{"compound": "a-InGaZnO₄ obtained at a quenching rate of 270 K ps⁻¹", "system": "O atom (bonded to 3 In and 1 Ga; 2.69 Å from the defect) at interstitial H (charge -1; as H on metal; nearest metals Ga at 1.7 Å, Zn at 1.8 Å, Zn at 2.6 Å, In at 3.0 Å and Ga at 3.1 Å)", "method": "LAK on r2SCAN geometries", "remark": "such values missed their lab check; a learned potential made the glass; usually not the lowest form at this charge", "nuclear quadrupole coupling constant C_Q of ¹⁷O [MHz]": 2.53}